DFT results

Formula, Space group, System, Functional, Result
tetragonal Pd2Si, I4/mmm, "neutral vacant palladium site (Va_Pd), 24-atom simulation cell, +1.5% equibiaxial strain parallel to (001)", rev-vdW-DF2, density of states within about 0.4 eV of the Fermi level 0.432 states/eV per atom
GeTeSe, -, ultrathin sheet, r²SCAN, density of states within about 0.4 eV of the Fermi level 0.351 states/eV per atom
monoclinic HfVSe4, P21/c, -, PBEsol, density of states within about 0.4 eV of the Fermi level 0.471 states/eV per atom; spin polarisation near the Fermi level 66.32 %; largest spin moment on one atom 1.161 μB
orthorhombic HfTaSi, Pnma, "neutral tantalum-on-hafnium antisite defect (Ta_Hf), calculated in a cell of 24 atoms", PBEsol, density of states within about 0.4 eV of the Fermi level 0.453 states/eV per atom
TaW2Si6, C2/m, "neutral W vacancy, 27-atom cell", r²SCAN+SOC, density of states within about 0.4 eV of the Fermi level 0.245 states/eV per atom
Mo2GaC MAX phase, P63/mmc, -, PBE, density of states within about 0.4 eV of the Fermi level 0.595 states/eV per atom
tetragonal Ni4AgZn5, P4/mmm, "iron at the nickel position (Fe_Ni) (site 2 of 2), with 25% iron", PBE, density of states within about 0.4 eV of the Fermi level 0.454 states/eV per atom; spin polarisation near the Fermi level -21.86 %; net spin moment of the cell 2.221 μB; largest spin moment on one atom 2.388 μB
trigonal TiS2, P-3m1, "neutral vacant titanium site (Va_Ti), calculated in a cell of 27 atoms", LDA, density of states within about 0.4 eV of the Fermi level 0.370 states/eV per atom